Calculated properties

ScAlO3 (scandium aluminate), (010) film, with a thickness of about 8 Å, orientation given in the ordered crystal's own axes
functional: LDA
IP: 5.66 eV

GaAlNAs (100) (No. 31), 3.5-Å-thick slab
functional: PBEsol
IP: 5.55 eV

BaSe2O5 (barium diselenite) (No. 15), sheet, 2-layer-thick film
functional: r2SCAN+rVV10
IP: 6.51 eV

Na3BrI2 (110) (No. 139), 15.7-Å-thick slab
functional: r2SCAN+D3(BJ)
IP: 6.35 eV

LaScNiS3 (010) (No. 11), 7.5-Å-thick slab
functional: PBEsol
IP: 4.00 eV

ordered Ge0.4Si0.6 (110) (No. 15), H-terminated 14.0 Å slab
functional: PBEsol
IP: 4.59 eV

CdZn2S3 (11-20) (No. 160), 3.9-Å-thick slab
functional: r2SCAN+D4
IP: 6.41 eV

In5Ga3Te4Se4 (No. 8), sheet, layer count 1
functional: HSE12s
remark: doubtful
IP: 5.60 eV

KCuTe (P63/mmc), (11-20) surface, 4.4 Å film
functional: r2SCAN
IP: 4.06 eV

KTlSe2 (100) (No. 140), 12.0-Å-thick slab
functional: WC
IP: 5.63 eV

KNaCu2Te2 (P-3m1), (11-20) surface, 11.0 Å film
functional: HSE06
IP: 4.69 eV

SrCa2Te3 (001) (No. 71), 6.8-Å-thick slab
functional: r2SCAN
IP: 4.20 eV

ordered Ga0.6Al0.4As (100) (No. 119), 8.0-Å-thick slab
functional: HSE06
IP: 5.59 eV

Pb3Sn2Se2Te3 (100) (No. 12), 19.1-Å-thick slab
functional: LDA
IP: 4.56 eV

RbNa2SbO4 (I-42m), (100) surface, 11.9 Å film
functional: r2SCAN
IP: 6.61 eV

Sr4SbBr5 (100) (No. 12), 9.2-Å-thick slab
functional: BEEF-vdW
IP: 3.98 eV